NaCl-type TmN
functional: PBE
density of electronic states g(E) within roughly 0.2 eV on either side of the Fermi level: 3.504 states/eV per atom
average Fermi velocity: 0.724 10⁵ m/s
spin polarization near the Fermi level: -92.96 %
maximum spin magnetic moment on a single atom: 1.715 μB